| Formula | Symmetry | System | Theory | Remark | Result |
|---|---|---|---|---|---|
| isolated neutral Nb–Ag atom pair | - | lowest electronic state found | scalar-relativistic r²SCAN | - | energy of the next electron configuration found above the lowest (0.3 Å apart) 0.36 eV; energy of the next electron configuration found above the lowest (0.35 Å apart) 0.42 eV; energy of the next electron configuration found above the lowest (0.4 Å apart) 0.41 eV; energy of the next electron configuration found above the lowest (0.45 Å apart) 0.01 eV; energy of the next electron configuration found above the lowest (0.5 Å apart) 0.15 eV; energy of the next electron configuration found above the lowest (0.6 Å apart) 0.55 eV |
| bare Ru(0001) | - | reaction HfCl4 → HfCl3* + Cl* at a full inhibitor layer of trimethylamine (bound by NMe3 → C3H8N* + ½ H2; 3.2 per nm²), 1.57 nm² cell, gas at 10 Pa | transition-state theory on optB88-vdW//r²SCAN+rVV10 | not checked against measurements; from a constrained structure, not a true saddle; the inhibitors move aside, over an unknown barrier; the top may be a constrained point on the way into the layer; with estimated vibrations | log10 of the net rate per site in s⁻¹, ignoring competing reactions (150 °C) 3.2; log10 of the net rate per site in s⁻¹, ignoring competing reactions (250 °C) 2.2; log10 of the net rate per site in s⁻¹, ignoring competing reactions (350 °C) 0.1 |
| amorphous ZrSiO4 | - | reaction Zr-O + H2O → Zr-OH + H-O of one molecule with one Zr-O bond, at one 2.23 Å bond picked as typical, with the attacked Zr bonded to 7 O, and the leaving O to 4 Zr at angles of 97°, 109° and 140° to the bond | r²SCAN+rVV10 | barely checked against measurements; a learned potential made the glass; other bonds change too; probably about 0.2 eV too low, to judge by coupled cluster on molecules; the search is unsure in glasses with a metal; includes the molecule's move from another atom, where it may react more easily; the attacked bond doesn't fully break | activation barrier (from the molecule's lowest state beside the bond) 1.76 eV |
| a shorted capacitor of polar (Pca21) ZrO2 (001) between Pd(111) electrodes | - | 8 cation planes thick, fcc Pd strained to fit the film, abrupt single-domain model, polarization counted from cubic fluorite | TASK on r²SCAN+rVV10 geometries | not checked against measurements; the electrode is strained by up to 5.9% | out-of-plane electric field in the film (negative if it opposes the polarization) 2.1 MV/cm |
| amorphous InGaZnO_x (In/Ga/Zn molar ratio 4/1/1) | - | Ga atom (bonded to 4 O; 2.46 Å from the defect) at interstitial H (charge +1; as a hydroxyl; nearest metals Ga at 2.5 Å, In at 2.5 Å, In at 2.5 Å, Zn at 2.7 Å and In at 3.3 Å) | DFT (r2SCAN) | such values missed their lab check; a learned potential made the glass | quadrupole coupling C_Q of ⁷¹Ga 9.4 MHz; field-gradient asymmetry η 0.73 |
| substrate-free film of 10 cation planes cut parallel to (110) from a halite-type MgO crystal (Fm-3m) | - | 2×2 cell, with 1 NH3 taken up on each face per 50 Å² cell | r²SCAN+rVV10 | not checked against measurements | mean bond length in cation layer 1 (counted from the surface, mean of both faces) 2.030 Å; mean bond length in cation layer 2 (counted from the surface, mean of both faces) 2.077 Å; mean bond length in cation layer 3 (counted from the surface, mean of both faces) 2.095 Å; mean bond length in cation layer 4 (counted from the surface, mean of both faces) 2.093 Å; mean bond length in cation layer 5 (counted from the surface, mean of both faces) 2.094 Å |
| the gas-phase reaction MoO2Br2 + SiH(OSiH3)3 → Mo(OSi(OSiH3)3)(OH)Br2 | - | second reactant: a molecular model of a hydride; surface modeled: silica | r²SCAN-D4 on a saddle from the learned potential OrbMol-v2 | not checked against measurements; DFT didn't confirm this saddle | transition-state electronic energy relative to the separated reactants (triplet path) 207.4 kJ/mol |
| β-Si3N4(0001) surface with OH and NH densities of 6.0 and 6.0 nm⁻², respectively | - | reaction O-H* + Ru(EtCp)(dmpd) → O-Ru(dmpd)* + EtCpH (Ru(EtCp)(dmpd) = (2,4-dimethylpentadienyl)(ethylcyclopentadienyl)ruthenium), 1.50 nm² cell | r²SCAN+rVV10 | the slab has a lower form | Bader charge of the reacting O atom at the transition state -1.56 e; Bader charge of the reacting H atom at the transition state 0.14 e; Bader charge of the reacting Ru atom at the transition state 0.83 e |
| the aqueous equilibrium [Ge(C6H4O2)(OH)3]⁻ + H2O ⇌ [Ge(C6H4O2)(OH)4]²⁻ + H⁺ | - | ligand, in any protonation state: catecholate | ωB97M-V/SMD//B3LYP-D4 with no outer waters and a literature proton hydration energy | this method missed its lab check; the method's mean absolute error on like measurements is 4.1 log units | pKa at 25 °C 14.4; standard Gibbs energy of reaction at 25 °C 82.1 kJ/mol |
| tetragonal (P42/nmc) HfO2 with Gd on 6.25% of the cation sites and compensating vacancies on 1.56% of the O sites | - | stress-free, one quasi-random Hf30Gd2O63 cell | hybrid DFT (HSE06) | not checked against measurements; the tetragonal cell is distorted, and is tetragonal only on average | shortest edge of the pseudocubic cell 5.112 Å; middle edge of the pseudocubic cell 5.113 Å; longest edge of the pseudocubic cell 5.172 Å |
| ZnInGaO4 | R3m, #160 | lithium at the indium position (Li_In), in the growth that favours it most, with chemical potentials relative to the elements of -2.91 eV for Li and -2.98 eV for In | r²SCAN with HSE06 band edges + a polaron self-interaction correction | not checked against measurements | formation energy with Fermi level at valence band top (charge -1) 5.12 eV |
| Cl/Si(111) (1 ML, one Cl on each top Si) | - | - | r²SCAN on r²SCAN+rVV10 geometries | - | electronic dielectric constant (in the middle of a thin slab, along its normal) 10.8 |